- LaSbSeY (P2/m, monoclinic): DFT (LDA) mean density of states in a window of roughly ±0.4 eV centred on E$_F$ 0.384 states/eV per atom, maximum zone-centre phonon frequency ω$_{max}$ of the modelled cell 197.1 cm⁻¹
- epsilon1-Cu$_3$Ge, -1.5% uniaxial deformation along [001]: DFT-PBEsol V/N 12.2 Å³ per atom
- C$_4$Hf$_3$Nb (P4/mmm, tetragonal): DFT-r2SCAN calculated band gap E$_g$ 0.00 eV
- AlIn$_4$Sb$_5$ (R3m, rhombohedral): PET-OMAD-S (machine-learned potential) lowest Γ-point phonon frequency excluding acoustic modes (imaginary reported as negative) 26.79 cm⁻¹, average lattice thermal conductivity at 300 K 8.957 W/(m K), lattice thermal conductivity perpendicular to the c axis at 300 K 9.945 W/(m K), c-axis κ$_{lat}$ at 300 K 6.980 W/(m K), lattice thermal conductivity (κ$_{xx}$ + κ$_{yy}$ + κ$_{zz}$)/3 at 300 K with one isotope per element 9.004 W/(m K)
- MoTa$_3$W$_2$ (Cmmm, orthorhombic): DFT-r2SCAN mass per unit volume 16.61 g/cm³, mean nearest-neighbor separation 2.738 angstrom, lattice constant a 3.219 angstrom, length of lattice vector b 13.70 angstrom, cell parameter along the c axis 4.561 angstrom, mean nearest-neighbour (NN) distance of tungsten for a coordination number of 8 2.782 angstrom
- Ca$_5$Cu (P4/mmm, tetragonal): DFT-HSE06 V/N 36.7 Å³ per atom
- GaIn$_3$ (Pm-3m, cubic): PET-OMat-S (machine-learned potential) (remark: doubtful: the cell is unstable against strain in DFT) C$_{11}$ 45.59 GPa, C$_{12}$ 45.58 GPa, C$_{44}$ 7.30 GPa
- In2Al2PAs3 (Cm), on the lattice of Ga2Al2PAs3: DFT-PBEsol calculated minimum vertical band gap 0.970 eV
- AsGaO$_4$ (Cmmm, orthorhombic): DFT-r2SCAN (remark: without LO-TO splitting) highest phonon wavenumber at q = 0 (without LO–TO splitting) 832 cm⁻¹
- Al$_2$As$_3$Ga$_2$Sb (Cmm2, orthorhombic), +1% uniaxial deformation along [010]: PBEsol+D3(BJ) calculated minimum vertical band gap 0.340 eV
- YInGaAlSb4 (Pm): r2SCAN+D3(BJ) lowest Γ-point phonon frequency excluding acoustic modes (imaginary reported as negative) 17.94 cm⁻¹
- AgNaRb$_2$S$_4$Ti (C222, orthorhombic): DFT-PBEsol transverse sound velocity v$_t$ of the polycrystalline aggregate 1.754 km s⁻¹, Debye temperature derived from elastic moduli 193.0 K
- H$_2$O$_3$PRbS (Cm, monoclinic): MACE-MPA-0 (machine-learned potential) (remark: without LO-TO splitting) highest phonon wavenumber at q = 0 (without LO–TO splitting) 2703 cm⁻¹
- ZrMo2S8 (C2/m): HSE06+D3(BJ) V/N 21.3 Å³ per atom
- AlGaPdRu (F-43m, cubic): PBEsol+DMFT max. long-lived d moment (PM state) 0.113 μ_B, highest instantaneous on-site magnetic moment of the d electrons 1.400 μ_B, quasiparticle mass renormalisation 1.125
- AuMnO2 (C2/m): DFT-r2SCAN (remark: not the ground state) V/N 12.6 Å³ per atom
- Al$_2$CaTe$_4$ (P4/nbm, tetragonal), biaxially strained by +0.5% in the (001) plane: DFT-HSE06 calculated minimum vertical band gap 2.037 eV
- TaTi3C2Si2 (Pmm2): DFT-PBEsol Debye temperature derived from elastic moduli 381.4 K
- Na2CdGeSeS3 (Cm): DFT-r2SCAN longitudinal sound velocity v$_l$ (polycrystalline) 3.506 km s⁻¹, transverse sound velocity v$_t$ of the polycrystalline aggregate 1.737 km s⁻¹, Debye temperature derived from elastic moduli 206.6 K
- CuO (P42/mmc): DFT-r2SCAN incompressibility 163 GPa
- Mg$_4$SeTe$_3$ (Pmm2, orthorhombic): optB88-vdW (remark: doubtful: it includes the strain energy of another functional's geometry) formation energy -1.05 eV atom⁻¹
- B$_2$Ru$_2$Tb (I4/mmm, tetragonal): DFT-r2SCAN mean density of states in a window of roughly ±0.2 eV centred on E$_F$ 1.221 states/eV per atom, spin polarisation near the Fermi level -65.32 %, max. atomic spin moment m$_s$ 5.984 μ_B
- ScBi2SbS6 (P1), -2.4% uniaxial strain along [001]: DD-RSH-CAM calculated minimum vertical band gap 2.515 eV
- AgCl$_6$CsFrTl (F-43m, cubic): PET-MAD-S 1.6 (machine-learned potential) Voigt–Reuss–Hill shear modulus 15.65 GPa, Hill-averaged Young's modulus 40.91 GPa, C$_{11}$ 60.45 GPa, C$_{12}$ 22.69 GPa, C$_{44}$ 13.81 GPa, VRH Poisson's ratio 0.307
- Al$_4$Nb$_2$Sc (I4/mmm, tetragonal): DFT-HSE06 formation energy -0.48 eV atom⁻¹
- AsLi$_3$SSe$_3$ (Cm, monoclinic): DFT-PBEsol ε$_s$ 8.8
- NiV (P4/mmm, tetragonal): DFT-PBEsol Debye temperature derived from elastic moduli 512.0 K
- HfMg$_2$O$_4$ (Fd-3m, cubic), external pressure of 12 GPa: DFT-r2SCAN lowest Γ-point phonon frequency excluding acoustic modes (imaginary reported as negative) 134.5 cm⁻¹, average lattice thermal conductivity at 300 K 23.92 W/(m K), lattice thermal conductivity (κ$_{xx}$ + κ$_{yy}$ + κ$_{zz}$)/3 at 300 K with one isotope per element 24.43 W/(m K)
- AlIn$_3$N$_3$P (Cm, monoclinic): DFT (LDA) calculated band gap E$_g$ 0.34 eV
- BaGe$_2$Ir (R-3m, rhombohedral): OFR2 formation energy -0.57 eV atom⁻¹
- Fr$_4$Na$_4$SeTe$_3$ (I4mm, tetragonal): PET-MAD-S 1.6 (machine-learned potential) V/N 39.8 Å³ per atom
- Se$_3$Y$_2$ (C2/m, monoclinic): DFT-PBEsol formation energy -1.90 eV atom⁻¹